First-principles data

- Ti3Pd2 (space group P4/mmm): MACE-MPA-0 (machine-learned potential) formation energy -0.44 eV/atom
- Ca3Ga2Ge4 (space group C2/m): DFT-LDA (remark: doubtful: it includes the strain energy of another functional's geometry) formation energy -0.52 eV/atom
- galaxite (manganese aluminum oxide): SCAN (remark: not the ground state) formation energy -3.02 eV/atom; vs expt.: formation enthalpy -3.1099 eV/atom (cubic, 298 K)
- ZrW4Mo5 (space group P4/mmm): r2SCAN+SOC formation energy -0.01 eV/atom
- Ag2SiSeTe2 (space group Cmc21): r²SCAN formation energy -0.15 eV/atom
- CaIrGaSn (space group Cmc2_1): r2SCAN+SOC (remark: doubtful: it includes the strain energy of another functional's geometry) formation energy -0.64 eV/atom
- Rb2Bi2O5 (space group P1): r²SCAN (remark: doubtful: a reported test of magnetic order or of stability may not show what is said of it) formation energy -1.33 eV/atom
- La12AsPS10 (space group C2/m): PET-OMat-S (machine-learned potential) formation energy -2.08 eV/atom